gas-phase dissociation PH(iPr) → PH + iPr; ωB97M-V//ωB97X-D3(BJ) (remark: not checked against measurements); bond dissociation energy at 0 K 2.68 eV
H interstitial at Si3N4/polar Al0.25Ga0.75N interfaces, depth 5.8 Å in Al0.25Ga0.75N from interface 2 (N-polar (000-1) Al0.25Ga0.75N/Si3N4), q = +1: bonded to 1 N, q = -1: bonded to 3 Al; r2SCAN (remark: one site in one model; a metastable level in HSE06; the H stays a proton, with its electrons on the stack's own atoms; its depth differs with its charge; the same calculation in HSE06 missed its lab check); E(0/-1) − E_V, with E_V of Al0.25Ga0.75N 1.33 eV
bare bixbyite In2O3(111) surface, reaction InCl3(CO)* + 3 H* (on O) → In vacancy holding 3 H + InCl3(CO)(g) at a top In atom (originally bonded to 5 O), periodic surface cell, 1.78 nm² in area; RPBE//r²SCAN+rVV10 (remark: not checked against measurements; a state may be metastable; the last uptake includes an O atom's return to its site); desorption energy of the volatile etch product 0.81 eV
SiOCH model surface of methylated a-SiO2 (2.8 Si-CH3/nm², 1.4 OH/nm²), reaction O-H* + Ru(EtCp)(NC4H4) → O-Ru(EtCp)* + pyrrole (Ru(EtCp)(NC4H4) = (ethylcyclopentadienyl)(pyrrolyl)ruthenium) at a full inhibitor layer of (dimethylamino)trimethylsilane (bound by SiMe3(NMe2) + H* → SiC3H9* + C2H7N; 0.7 per nm²), 1.45 nm² slab cell, gas phase at 10 Pa; transition-state theory on HSE06-D3(BJ)//r²SCAN+rVV10 (remark: not checked against measurements; from a constrained structure, not a true saddle; one patch of a glass that a learned potential made; the slab may have a lower form; the true top may be higher; with estimated vibrations); log10(r_net / s⁻¹) per site at 150 °C, competing reactions neglected -14.1; log10(r_net / s⁻¹) per site at 250 °C, competing reactions neglected -10.7; log10(r_net / s⁻¹) per site at 350 °C, competing reactions neglected -8.5